First-principles data

optB86b-vdW gives CuAl2-type CuIn₂ a volume per atom of 19.8 Å³/atom.
HSE06 gives Sc2TaNbGe2 (P-4m2) a formation enthalpy of -0.72 eV atom⁻¹.
PBEsol gives Cl₂IK (P6₃/mmc) a low-frequency dielectric constant of 5.6.
optB88-vdW gives Na2Ga2Se3Te (C2) an electron band mass of 0.21 m₀.